With r2SCAN, we obtain for orthorhombic Ti2NbN3 in Immm (+2.25% (001) biaxial strain, out-of-plane dimension fixed) a N(E) within ~0.2 eV of E_F of 0.434 states/eV per atom, an energy relative to the unstrained structure of 20.64 meV per atom and an average in-plane stress (tensile positive) of 14.44 GPa.